| compound | space group | functional | remark | net spin moment [μB/atom] |
|---|---|---|---|---|
| SiB5C | Cm | DFT-r2SCAN | - | 0.00 |
| Li₅InO₄ | Pmmn | DFT-r2SCAN | - | 0.00 |
| Nb₃CrMn₂AlSi₂ | Amm2 | DFT-r2SCAN | - | 0.88 |
| VCu2Zn | Pmmm | DFT-r2SCAN | the magnetic order is undecided | 0.00 |
| CeYO₃ | Pnma | DFT-r2SCAN | the magnetic order is undecided | 0.20 |
| Mn | P4132 | DFT-r2SCAN | - | 0.00 |
| Ta3O | R-3c | DFT-r2SCAN | - | 0.00 |
| BiCoGeO5 | Pm | r2SCAN+U+rVV10 | - | 0.00 |
| CaLa2ZrSe6 | P-31m | DFT-r2SCAN | - | 0.00 |
| Ni₃Fe₈TeO₁₈ | Pc | r2SCAN+U | - | 0.00 |
| Sr₂ZrSe₄ | Pbam | DFT-r2SCAN | - | 0.00 |
| manganese(III) oxide (Mn₂O₃) | R3̄ | r2SCAN+U | - | 1.48 |